Calculated properties

Crystal; Space group; Case; Functional; Remark; Result
alpha-GeTe; R3m; interstitial N, in the growth that favours it most, with chemical potentials relative to the elements of -1.03 eV for N; r2SCAN+rVV10 with HSE06 band edges; "a lower state may be missing; the defect may not keep this charge in a larger cell; not checked against measurements"; "formation energy E_f of the defect with charge -4 for a Fermi level at the top of the valence band 4.85 eV; formation energy E_f of the defect with charge -5 for a Fermi level at the top of the valence band 5.66 eV"
the reaction CH3CHC* → CH2CHC* + H* on Ir(100); -; -; r2SCAN+rVV10//rev-vdW-DF2; the same calculation in rev-vdW-DF2 missed its lab check; forward activation barrier from the adsorbed reactant 0.61 eV
WN; Pm-3m; Fe migration by the interstitial mechanism; r²SCAN; -; "q_Bader(Fe) at the transition state 0.47 e; magnetic moment of Fe at the transition state 1.47 μB; V_rel (saddle point) 15.7 Å3; d_min(Fe-N) at the TS 1.92 Å; d_min(Fe-W) at the TS 2.13 Å"
amorphous multicomponent oxide with In, Ga and Zn cations in a mole ratio of 5:1:6; -; "Zn atom (neighbours O at 1.90, 1.97, 1.99 and 2.09 Å; nearest metal Ga at 2.93 Å; 3.14 Å from the defect) at interstitial H (charge +1; as a hydroxyl; nearest metals Zn at 2.4 Å, Ga at 2.6 Å, Zn at 2.6 Å, Zn at 2.7 Å and In at 2.8 Å)"; HSE06 ΔSCF on r2SCAN geometries; "not checked against measurements; a learned potential made the glass; without the cell's charged background, about 0.2 eV higher per unit of positive charge"; Zn 2p core-level binding energy shift relative to the Zn average in the defect-free film 0.46 eV
wurtzite InN; P63mc; Mo on In's site, charge +3, no free-carrier scattering, 1e20 defects/cm³; r2SCAN + T-matrix and Boltzmann transport; "this method missed its lab check on dopants that give free carriers; the change in the bonds probably reaches beyond the atoms calculated"; "average inverse relaxation time for phonon-defect scattering at 0.5 THz (mass term only) 0.00055 ns⁻¹; average inverse relaxation time for phonon-defect scattering at 1 THz (mass term only) 0.0089 ns⁻¹; average inverse relaxation time for phonon-defect scattering at 1.5 THz (mass term only) 0.048 ns⁻¹; average inverse relaxation time for phonon-defect scattering at 2 THz (mass term only) 0.18 ns⁻¹; average inverse relaxation time for phonon-defect scattering at 3 THz (mass term only) 2.1 ns⁻¹; average inverse relaxation time for phonon-defect scattering at 4 THz (mass term only) 3.6 ns⁻¹"
substitutional Cl at the O site in a-InGaZnO with In:Ga:Zn = 1:1:2; -; at an O site originally bonded to Zn at 1.94 Å, Zn at 2.00 Å, In at 2.12 Å, Ga at 2.14 Å, Fermi level at the conduction band minimum, against ½Cl2 and ½O2; HISS; "a learned potential made the glass; not checked against measurements; one site in one model; includes a lasting rearrangement of the glass"; energy of formation for charge state +1 1.99 eV
amorphous Ga-Zn mixed oxide with a molar Ga-to-Zn ratio of 5:1; -; Ga atom (bonded to 4 O at 1.83 to 1.88 Å), defect-free, quenched sample 4; HSE06 on r2SCAN geometries; "such values missed their lab check; a learned potential made the glass"; quadrupole interaction constant C_Q of the ⁷¹Ga nucleus -15.0 MHz
initially bare rutile GeO2(110), after adsorbing 3.7 HCl per nm²; -; 1.07 nm² cell; r2SCAN+rVV10; "from a provisional projection; sensitive to the slab's thickness"; "back-bond strength as mean ICOHP before modification, O–Ge bonds that stay intact at surface O bonding to 1 added H -7.64 eV; final-state average ICOHP of the unbroken back bonds to Ge of surface O atoms having 1 added H neighbours -5.26 eV"
4H-CSi; -; Cl–vacancy complex (Cl_{C}–V_{Si}), on the hexagonal site of Si and the quasi-cubic site of C, net spin 1 μB at charge +2 and 2 μB at charge +1; DD-r2SCAN; "the spin is unsure; may be a broken-symmetry spin state; such values missed their lab check"; "vertical photoluminescence energy for electron capture at charge +2 2.15 eV; vertical electron photoionization energy of the defect in charge state +1 2.79 eV; vertical emission energy for radiative hole capture at charge state +1 0.71 eV; vertical photoionisation energy for hole release from charge state +2 1.36 eV"
C; Fd-3m; N on C's site next to a vacancy of C, net spin 1 μB at charge 0 and 2 μB at charge -1; HSE; "may be a broken-symmetry spin state; such values missed their lab check"; "Franck–Condon relaxation energy in charge state 0 after a vertical transition from charge state -1 0.11 eV; Huang–Rhys S of the final charge state 0 after a vertical transition at the geometry of charge state -1 1.2; effective phonon energy ħΩ in charge state 0, along the 0/-1 configuration coordinate 86 meV; Franck–Condon relaxation energy in charge state -1 after a vertical transition from charge state 0 0.10 eV; Huang–Rhys S of the final charge state -1 after a vertical transition at the geometry of charge state 0 1.2; effective phonon energy ħΩ in charge state -1, along the 0/-1 configuration coordinate 82 meV"
amorphous In-Zn mixed oxide with a molar In-to-Zn ratio of 1:2; -; "O atom (bonded to 2 In and 2 Zn; 3.08 Å from the defect) at an O vacancy (charge 0; the missing O was bonded to 4 Zn; nearest metals Zn at 1.6 Å, Zn at 1.7 Å, Zn at 1.8 Å, Zn at 2.4 Å and Zn at 3.4 Å)"; r²SCAN; "such values missed their lab check; a learned potential made the glass"; "¹⁷O quadrupole coupling constant (C_Q) -2.17 MHz; η (EFG) 0.74"
amorphous Si2N2O with NH2, OH and NH surface densities of 1.7, 3.4 and 3.4 nm⁻², respectively; -; etch step (*N)(*O)2Si(NH2) + HCl(g) → (*N)(*O)SiCl(NH2) + *OH (HCl breaking the Si-O back bond), at the Si that starts bonded to O at 1.63, O at 1.64, N at 1.71 and N at 1.72 Å, whose 1.63 Å bond breaks, 1.18 nm² cell; r2SCAN+rVV10; "this method missed its lab check on barriers; a higher saddle may lie on the way; a proton is already shared or passed in the adsorbed state; its edge-sharing tetrahedra may be unusually reactive; one patch of a glass that a learned potential made; one site of one small amorphous model; the saddle covers only a later part of the step; the surface is metastable, as it has a lower form"; intrinsic activation barrier (referenced to the adsorbed reactants) 1.25 eV
the reaction CH3CHCHC* → CH2CHCHC* + H* on Ni/Si-terminated NiSi(010) (axes b < a < c); -; -; RPBE//rev-vdW-DF2; -; forward activation barrier from the adsorbed reactant 1.09 eV
As vacancy near the heterointerface of In0.5Ga0.5As grown pseudomorphically on InP(001); -; 0.8 Å into the In0.5Ga0.5As from interface 1, at a site bonded to 1 Ga + 3 In; r²SCAN; "one site in one model; the same calculation in HSE06 missed its lab check"; "effective correlation energy U_eff at charge state +2 -0.42 eV; effective correlation energy U_eff at charge state +1 1.18 eV; effective correlation energy U_eff at charge state 0 -0.11 eV"
amorphous-phase InGaZnO4; -; "O atom (bonded to 3 In and 1 Zn; 2.70 Å from the defect) at an O vacancy with one H 2.7 Å away (charge -1; as H on metal; the missing O was bonded to 1 In and 3 Zn; the metals nearest to the vacant site are In at 1.4 Å, Zn at 2.2 Å, Zn at 2.4 Å, Zn at 3.0 Å and In at 3.2 Å)"; HSE06 on r2SCAN geometries; "such values missed their lab check; a learned potential made the glass; metals trap two of the electrons, and in HSE06 such forms are almost never as stable as charge +1; includes a lasting rearrangement of the glass"; ¹⁷O quadrupole coupling constant (C_Q) 2.90 MHz
the gas-phase protolysis Si(CH3)3(OCH3) + CH3OH → Si(CH3)2(OCH3)2 + CH4; -; -; ωB97X-D3(BJ); -; "internuclear separation of the reacting Si–C bond in the first reactant 1.87 Å; first-reactant Mayer bond order for the Si–C bond that undergoes reaction 1.12; q(Si) (Hirshfeld, reactant 1) 0.43 e; H–O bond length (reacting bond, second reactant) 0.96 Å; MBO of the reacting H–O bond in reactant 2 0.98"
reaction Al(CH3CH(CH2)CH3)3Cl* + Co(tmeda)Cl* → Co(CH3CH(CH2)CH3)(tmeda)Cl* + Al(CH3CH(CH2)CH3)2Cl* on Al/Co-terminated CoAl(110); -; tmeda: tetramethylethylenediamine; RPBE//rev-vdW-DF2; only an estimate, as no saddle converged; E_a relative to separately adsorbed reactants 2.12 eV
C in a subsurface interstitial site below the Si-terminated (021) surface of C49-TiSi2; -; axes a < c < b, 1.2 C atoms/nm², most stable site 2.37 to 4.73 Å deep; rev-vdW-DF2; the real surface would probably be partly covered by its own adatoms; "max. host atom displacement 0.41 Å; host deformation energy 0.77 eV"
clean Cu(111); -; Sc atom (bonded to H and 11 C, and to Cu of the surface) of intact adsorbed ScCp3, coverage 1.14 per nm²; PBEsol ΔSCF on r2SCAN+rVV10 geometries; "not checked against measurements; partly dissociated, with a bond stretched by over 18%; less sure for a transition metal in a compound"; core-level Sc 2p3/2 binding-energy shift (relative to Sc bonded to 15 C in gaseous ScCp3, after adding the adsorbate-free surface's work function) -1.34 eV
AlH(CH3)2 on the Al/Ni-terminated (110) surface of NiAl at an initial CH2CHCH2 coverage of 3.2 nm⁻²; -; 0.94 nm² cell; rev-vdW-DF2; -; "Bader net charge Q_ads 0.11 e; work-function difference between the surface with and without the adsorbate 0.29 eV; highest adsorbate normal-mode frequency (harmonic approximation) 2992 cm-1"
amorphous multicomponent oxide with In, Ga and Zn cations in a mole ratio of 1:3:2; -; "12 O atoms (those within 4 Å of the defect) at an O vacancy (charge 0; the missing O was bonded to 1 In and 2 Ga; nearest metals Ga at 1.8 Å, In at 1.8 Å, Ga at 2.8 Å, Ga at 3.3 Å and Zn at 3.3 Å)"; r²SCAN; "not checked against measurements; a learned potential made the glass"; average initial-state O 1s core-level binding energy shift relative to the same atoms in the defect-free structure -0.30 eV
fluorine diffusion from below toward the Mo(111) surface; -; the most weakly bound atom of an adsorbed layer of 9.7 F atoms/nm² (5 per cell), with the others left on the surface, from its most stable site 2.15 to 4.3 Å deep to that up to 2.15 Å deep; rev-vdW-DF2; "not checked against measurements; metastable, as a structure with another adatom moved lies lower"; "overall barrier height excluding zero-point energy 0.25 eV; ΔZPE‡ -0.03 eV; pre-exponential factor k_0 of the rate coefficient at 300 °C 8.3e+12 s⁻¹"
unsupported (100) nanosheet comprising 6 cationic layers of antipolar Pbca-Hf0.5Zr0.5O2; -; indexed on a 10.0 × 5.2 × 5.1 Å cell, Hf and Zr in alternate planes, with 1 × (O added as a peroxide) on each face per 27 Å² cell; one-shot HSE06 on r2SCAN+rVV10 orbitals and geometries; "not checked against measurements; the bare film is only metastable"; "surface peroxide formation energy E_f per extra O atom (bare slab reference, O2 reservoir, negative if favorable) 0.260 eV; ionization potential change ΔI compared with the bare slab (bulk valence band top to vacuum level, both faces averaged) -0.01 eV"
amorphous GeS2; -; reaction Ge-S + HCl → Ge-Cl + H-S of one molecule with one Ge-S bond, mean over 3 typical bonds; rev-vdW-DF2 on r2SCAN+rVV10 geometries; "the same calculation in r2SCAN+rVV10 missed its lab check on reaction energies; a learned potential made the glass"; product-state energy with the free molecule plus empty glass as the zero of energy (negative = more stable) 0.00 eV
Mn occupying Si sites at the coincidence-lattice interface of tetragonal MoSi2(110) against Ta-terminated TaN(0001) (WC structure); -; one solute atom per 0.71 nm², matched at 4:9 surface cells, rotated by 0.1°, TaN strained by 2.8% and 2.5%; r²SCAN; "not checked against measurements; an idealized interface, with no sites tried inside the TaN; the host has moments that may be an artifact; the conductor would break within itself first"; surface segregation energy from a substitutional site in bulk MoSi2 to the TaN fracture surface (negative if favorable) -0.46 eV
Al on Hf's site near the interface of monoclinic HfO2(001) on amorphous SiO2; -; 0.6 Å into the monoclinic HfO2 from interface 2, at a site bonded to 7 O; HISS; "one site in one model; shallow levels aren't counted"; "stable charge state with the Fermi level at the VBM of monoclinic HfO2 1 e; most stable charge state with the Fermi level at the conduction-band minimum of monoclinic HfO2 -1 e"
rutile TiO2; P42/mnm; Mo on Ti's site, net spin 2 μB at charge 0 and 3 μB at charge -1, in a metastable form at charge 0; DD-r2SCAN; "the carrier changes its orbital on the way; depends on the cell's size; such barriers missed their lab check, and real ones can be far lower"; Marcus barrier for electron capture in charge state 0 0.00 eV
uncovered (111) face of CoSi2 with a terminal silicon–cobalt–silicon trilayer; -; "surface Co atom (bonded to 7 Si, and to I of the adsorbate; 0.5 Å below the adsorbate-free surface's top heavy atom; one of 2 alike) beside intact adsorbed TiI4, coverage 0.91 per nm²"; PBEsol ΔSCF on r2SCAN+rVV10 geometries; "its lab check passed, but had no case like this; partly dissociated, with a bond stretched by over 18%; its calibration, in a metal, may not carry over; at best metastable, as a reacted form is lower"; binding energy of the Co 2p3/2 photoemission line (zero at the Fermi level, calibrated using one measured line) 778.39 eV
H(ads) on Ru(0001) predosed with F to 11.8 atoms per nm²; -; 1.02 nm² cell; r2SCAN+rVV10//rev-vdW-DF2; the same calculation in rev-vdW-DF2 missed its lab check on clean surfaces; "E_form (ref. H2(g)) 0.04 eV; adsorption energy relative to that on the clean surface (positive = destabilized) 0.77 eV"
Ge(100)-(2×1), with one Br on each dimer atom; -; etch step (*Ge)2(*GeBr)GeBr + H2O(g) → (*Ge)2(*GeBr)Ge(OH) + HBr(g) (H2O replacing Br), 1.28 nm² cell; r2SCAN+rVV10; -; "transition-state shift in the cell's outward dipole moment, referenced to the surface before the step -0.12 e Å; Hirshfeld atomic charge q(Ge) of the reacting atom at the TS 0.18 e; Hirshfeld atomic charge q(Br) of the reacting atom at the TS -0.22 e; Hirshfeld atomic charge q(O) of the reacting atom at the TS -0.20 e; Hirshfeld atomic charge q(H) of the reacting atom at the TS 0.06 e; change in perpendicular dipole moment per cell from the starting surface to the end of the step (positive towards the vacuum, any evolved gas removed) 0.02 e Å"
amorphous In-Ga mixed oxide with a molar In-to-Ga ratio of 1:5; -; "O atom (neighbours Ga at 1.79 Å (which has 4 O), Ga at 1.84 Å (4 O), Ga at 1.95 Å (6 O); 3.03 Å from the defect) at an O vacancy holding one H (charge +1; as H on metal; the missing O was bonded to 4 Ga; nearest metals Ga at 1.9 Å, Ga at 2.1 Å, Ga at 2.5 Å, Ga at 2.7 Å and Ga at 3.0 Å)"; HSE06 on r2SCAN geometries; "such values missed their lab check; a learned potential made the glass; the structure isn't a minimum in HSE06; includes a lasting rearrangement of the glass"; "¹⁷O quadrupole coupling constant (C_Q) 5.44 MHz; η (EFG) 0.48"
gaseous SnMeBr3; -; name: tribromo(methyl)tin; binary-encounter-Bethe (BEB) theory on G0W0 levels//ωB97X-D3(BJ); not checked against measurements; "total electron ionization cross section at 12 eV 0.866 Å²; total electron ionization cross section at 15 eV 4.06 Å²; total electron ionization cross section at 20 eV 9.13 Å²; total electron ionization cross section at 30 eV 15.3 Å²; total electron ionization cross section at 50 eV 19.3 Å²; total electron ionization cross section at 70 eV 19.4 Å²"